Crystal, Symmetry, System, Functional, Remark, Result
Ni at the Cu(001)/TiN(001) coincidence interface, -, "substituting on the most open Cu site, one solute atom per 0.83 nm², matched at 13:9 surface cells, rotated by 33.7°, TiN strained by 1.5% and 1.5%", r2SCAN, "not checked against measurements; an idealized interface, with no sites tried inside the TiN", E_seg relative to a substitutional site in bulk Cu (negative if bound) 0.10 eV
a-InGaZnO (In:Ga:Zn = 1:1:2), -, "O atom (bonded to 1 In, 1 Ga and 2 Zn at 1.87 to 2.30 Å), defect-free, quenched sample 7", HSE06 on r2SCAN geometries, such values missed their lab check; a learned potential made the glass, C_Q (e²qQ/h) of ¹⁷O -3.32 MHz
α-quartz SiO2, P3_221, "Na–Mg defect pair (Na_i–Mg_Si), charge -1", r2SCAN, such values missed their lab check, initial-state O 1s core-level binding energy shift relative to the pristine crystal for an atom 3.0 Å from the defect center -0.64 eV; initial-state Si 2p core-level binding energy shift relative to the pristine crystal for an atom 3.0 Å from the defect center -1.74 eV; initial-state O 1s core-level binding energy shift relative to the pristine crystal for an atom 3.1 Å from the defect center -3.09 eV; initial-state O 1s core-level binding energy shift relative to the pristine crystal for an atom 3.5 Å from the defect center -0.13 eV; initial-state O 1s core-level binding energy shift relative to the pristine crystal for an atom 3.7 Å from the defect center -0.18 eV; initial-state Si 2p core-level binding energy shift relative to the pristine crystal for an atom 3.7 Å from the defect center -0.41 eV
H-covered Ge(001)-2×1, -, "reaction GaCH3(g) + H* → GaH(CH3)* (insertion in a surface bond) at a surface Ge atom, 2.56 nm² cell", r2SCAN+rVV10, not checked against measurements; a lower path may exist, "barrier height referenced to the adsorbed state 0.58 eV; apparent activation energy (TS relative to the separated reactants) -0.02 eV; reverse barrier height Eb,rev 1.50 eV"
gas-phase oxidative-addition TS for Ir(CH2CHCH2)(CO)2 + HI → IrH(CH2CHCH2)I(CO)2, -, singlet path, ωB97X-D3(BJ), -, magnitude of the imaginary vibrational frequency 74 cm-1; net Hirshfeld charge on the first reactant moiety 0.10 e
hydrolysis of the Ge–O bond of Ge(OH)3-OSiH3 (a cluster model of SiGe oxide) in aqueous solution, -, "no further explicit waters, etchant at 1 mol/L, direct path with no adduct", LC-ωPBE-D3(BJ)/SMD//B3LYP-D4, this method missed its lab check, ΔG‡ at 25 °C (maximum rise in G from the reactants or any prior minimum) 109.6 kJ mol⁻¹; log10 of the per-bond transition state theory rate in s⁻¹ at 25 °C in pure H2O -6.4
"indium zinc oxide (amorphous, 1 In per 3 Zn)", -, "Zn atom (bonded to 4 O; 3.52 Å from the defect) at interstitial H (charge -1; as H on metal; nearest metals Zn at 1.6 Å, Zn at 1.7 Å, In at 3.0 Å, Zn at 3.0 Å and In at 3.1 Å)", HSE06 on r2SCAN geometries, "such values missed their lab check; a learned potential made the glass; the structure isn't a minimum in HSE06; usually not the lowest form at this charge; the sign means little, as η is near 1", ⁶⁷Zn C_Q -26.6 MHz
"initially bare Si(111), with adatoms and rest atoms (2×2), after adsorbing 10.4 F per nm²", -, "removal of one surface atom as SiF2(g), 1.53 nm² cell", HSE06//r2SCAN+rVV10, "not checked against measurements; a rebuilt layer, which a real surface needn't reach; an upper bound", "ΔE_rem (minimum over sites found, any ligands supplied by the surface) 1.94 eV"
a free-standing (011) film of 12 cation layers cut from antipolar orthorhombic (Pbca) Hf0.5Zr0.5O2, -, "indexed on a 10.0 × 5.2 × 5.1 Å cell, Hf and Zr in alternate planes, bare", r2SCAN+rVV10, not checked against measurements, "layer-averaged cation Bader charge (cation layer 1, numbered from the side with the higher vacuum level) 2.58 e; layer-averaged cation Bader charge (cation layer 2, numbered from the side with the higher vacuum level) 2.64 e; layer-averaged cation Bader charge (cation layer 3, numbered from the side with the higher vacuum level) 2.67 e; layer-averaged cation Bader charge (cation layer 4, numbered from the side with the higher vacuum level) 2.67 e; layer-averaged cation Bader charge (cation layer 5, numbered from the side with the higher vacuum level) 2.67 e; layer-averaged cation Bader charge (cation layer 6, numbered from the side with the higher vacuum level) 2.67 e"
W(110)-(2×1) with 0.5 ML of O in threefold hollow sites, -, "F atom (in F5Mo; bonded to Mo; F-Mo 1.85 Å; one of 2 alike) of reacted MoF6 (split into F5Mo (on O and W) and F (on W)), coverage 0.88 per nm²", RPBE ΔSCF on r2SCAN+rVV10 geometries, not checked against measurements; other products may be lower, F 1s binding energy shift relative to F bonded to Mo in gas-phase MoF6 (work function of the adsorbate-free surface added) -4.25 eV
NiSi2, Fm-3m, "C bound to the Ni vacancy, C next to 4 Si, including the vacancy's formation, C taken from diamond, removed Ni referred to the pure element", r2SCAN+rVV10 on rescaled r2SCAN geometries, not checked against measurements, heat of solution without zero-point correction 4.40 eV
"gallium zinc oxide (amorphous, 1 Ga per 2 Zn)", -, "O atom (bonded to 3 Ga at 1.84 to 2.05 Å), defect-free, quenched sample 5", r2SCAN, such values missed their lab check; a learned potential made the glass, C_Q (e²qQ/h) of ¹⁷O 4.54 MHz; quadrupolar asymmetry parameter ηQ 0.29
"hydroxylated α-Al2O3(0001), with 15.3 bridging OH per nm²", -, "band of the scissor of CH2 bonded to two C (mixed with the bend of CH bonded to two C and Ru; 2 modes per cell) at the reacting site after the step Ru(chd)(CO)3 → Ru(chd)(CO)2* + CO (chd = 1,3-cyclohexadiene), 1.4 nm² cell", PBEsol, not checked against measurements; the product may have lower forms, IR intensity per cell from the dynamic dipole normal to the surface 1.5 km/mol
gaseous CrCp(NH2), -, name: amido(cyclopentadienyl)chromium, PBE0-D3(BJ)//ωB97X-D3(BJ), not checked against measurements, IE_v 6.83 eV; IE_ad 6.52 eV; adiabatic EA 0.30 eV; E(neutral) − E(anion) at the anion's equilibrium geometry 1.12 eV
amorphous Ga-Zn oxide (Ga:Zn = 1:5), -, "Zn atom (bonded to 4 O; 2.58 Å from the defect) at an O vacancy holding two H (charge +2; as one H on metal and a hydroxyl; the missing O was bonded to 2 Ga and 1 Zn; nearest metals Ga at 1.7 Å, Zn at 2.0 Å, Ga at 2.9 Å, Zn at 3.0 Å and Ga at 3.3 Å)", r2SCAN, "not checked against measurements; a learned potential made the glass; without the cell's charged background, about 0.2 eV higher per unit of positive charge; with the core hole its sign may differ", initial-state contribution to the Zn 1s binding energy shift from the average over Zn atoms in the defect-free film -0.22 eV; defect-induced initial-state shift in the Zn 1s binding energy of the same atom 0.54 eV
Ta3N5 glass, -, "reaction Ta-N + HBr → Ta-Br + H-N of one molecule with one Ta-N bond, lowest found in a search over such bonds", r2SCAN+rVV10, this method missed its lab check on reaction energies; a learned potential made the glass; the search is unsure in glasses with a metal; the attacked bond doesn't fully break, "reaction energy ΔE referenced to the isolated molecule and the bare glass, negative if favorable -0.63 eV"
clean ZrN(100) surface after uptake of 4.8 S atoms/nm², -, "reaction H2S(g) → S(surface) + H2(g), 0.84 nm² cell", r2SCAN+rVV10, "not checked against measurements; a rebuilt layer, which a real surface needn't reach", mean reaction energy between zero coverage and this coverage -1.67 eV
clean (110) surface of molybdenum, -, "C atom (bonded to O and Co) of intact adsorbed Co(CO)3(NO), coverage 0.89 per nm²", RPBE ΔSCF on r2SCAN+rVV10 geometries, "its lab check passed, but had no case like this", C 1s core-level binding energy relative to EF (calibrated against one experimental peak) 285.69 eV
gas-phase dissociative ionization LaCl3(thf) + e⁻ → LaCl3 + C4H8O⁺ + 2 e⁻, -, thf: tetrahydrofuran, B2GP-PLYP-D3(BJ)//ωB97X-D3(BJ), not checked against measurements, minimum energy thermochemically required for the reaction at 0 K 10.82 eV
Al(MeCp)(CH3) adsorbed on Al-terminated D023-ZrAl3(110), -, -, rev-vdW-DF2, "some starts fell apart, so it may be short-lived", "net atoms-in-molecules (AIM) charge of the adsorbate -0.46 e; ΔWF on adsorption, 1.47 nm² per adsorbate -0.33 eV; maximum harmonic vibrational wavenumber of the adsorbate 3120 cm-1"
Nb in place of one Co atom 4.0 Å below the ferromagnetic Co(0001) surface, -, -, BEEF-vdW on rescaled rev-vdW-DF2 geometries, the same calculation in rev-vdW-DF2 missed its lab check on pure metals, "Nb-for-Co substitutional energy E_subst (reference states: pure solid Nb, pure ferromagnetic solid Co) 0.32 eV"
ZrSi2, Cmcm, "Na interstitial migration, axes c < a < b", r2SCAN, -, "Q_Bader(Na), lowest-energy state 0.72 e; local magnetic moment on Na in the most stable configuration 0 μ_B; defect-induced volume change upon relaxation, lowest-energy state 20.4 Å^3; nearest sodium-silicon separation in the lowest-energy state 2.46 angstrom; nearest sodium-zirconium separation in the lowest-energy state 2.65 angstrom"
β-Si3N4(0001) with 6.0 NH2 and 6.0 NH per nm², -, "band of the wag of NH2 bonded to Ru and Si (mixed with the twist of NH2 bonded to Ru and Si; one mode per cell) at the reacting site after the step Ru(chd)(CO)3 → Ru(chd)(CO)2* + CO (chd = 1,3-cyclohexadiene), 1.5 nm² cell", rev-vdW-DF2, not checked against measurements; the product may have lower forms, IR intensity per cell from the dynamic dipole normal to the surface 51 km/mol
Ru, P6_3/mmc, "(0001) cleavage through a layer of substitutional Cu on Ru sites, 5.26 Cu per nm² or 1 per 3 primitive cells of the plane, neutral cell, cut between atomic planes 2.13 Å apart", r2SCAN, not checked against measurements, ideal work of separation to form two relaxed surfaces 5.01 J m⁻²
HfSiO4, I41/amd, "Al on Si's site next to Ti on Hf's site, charge +1, spin 1, about C1 symmetry, nucleus: O with 1 Si at 1.65 Å, 1 Hf at 2.18 Å and 1 Ti at 2.29 Å, 4.03 Å from the atom with the most spin", PBEsol on HSE06 geometries, "the sign means little, as η is near 1", CQ(¹⁷O) 3.54 MHz
gas-phase protolysis Ir(acac)3 + CH3OH → Ir(CH3O)(acac)2 + Hacac, -, "Hacac: acetylacetone (enol), acac: acetylacetonate", ωB97X-D3(BJ), -, ΔS of reaction at 1 bar and 298 K 48.5 J/(mol K); ΔZPE_rxn -0.5 kJ mol⁻¹
second transition state (TS2) in the mechanism by which H3PO4 cleaves the Al–P bond of Al(OH)2(H2O)-PH2 (a cluster representing AlP) in water, -, "3 further explicit waters, etchant at 1 mol/L, a path on which the metal first binds the new group; at this point: 3 H transfers", ωB97M-V/SMD//B3LYP-D4, -, Wiberg bond order between the central Al and the leaving P 0.81; net atomic charge of the aluminum centre from intrinsic atomic orbitals 1.30 e; q_IAO(leaving P) -0.37 e
baddeleyite-type HfO2, -, "H–Sn defect pair (H_i–Sn_Hf), net spin 0 μB at charge -1 and 1 μB at charge -2, in a metastable form at charge -1", HSE06, one charge is never the lowest (negative U); the pair isn't bound at some charges; the host also self-traps holes; such energies were too low in their lab check, "vertical optical emission energy, defect to valence band, charge -2 before capture 3.51 eV"
GaN, -, "Ge–F defect pair (Ge_Ga–F_N), net spin 1 μB at charge +2 and 0 μB at charge +1", HISS, "one charge is never the lowest (negative U); the pair isn't bound at some charges; such barriers missed their lab check, and real ones can be far lower", electron capture barrier from Marcus theory (initial charge state +2) 0.27 eV; classical hole capture barrier at charge +1 from the configuration coordinate diagram 0.17 eV; hole capture barrier from Marcus theory (initial charge state +1) 0.14 eV
bare In0.5Ga0.5As(110), -, "reacted XeF2 (split into Xe (with no bond to the surface), F (on Ga) and F (on As)), coverage 0.69 per nm²", r2SCAN on r2SCAN+rVV10 geometries, the alloy is an ordered stand-in; other products may be lower, ΔE_vac relative to the adsorbate-free surface 0.20 eV
transition state of the gas-phase abstraction Al(CH3CH(CH3)O)(CH3)2 + CF3 → Al(CH3CH(CH3)O)(CH2)(CH3) + CHF3, -, doublet path, ωB97X-D3(BJ), -, magnitude of the imaginary vibrational frequency 1665 cm-1; net Hirshfeld charge on the first reactant moiety 0.03 e; net unpaired spin population on the atoms from the first reactant 0.49
cleavage of SiH2Cl2* into SiHCl2* + H* on a NbSi2(10-12) slab terminated by Si and pre-covered by 7.8 CH3 per nm², -, 1.53 nm² cell, RPBE//rev-vdW-DF2, not checked against measurements; the surface itself rearranges; it may split as it lands; may include a further rebuilding of the surface, reaction energy for separately adsorbed reactants and products 0.21 eV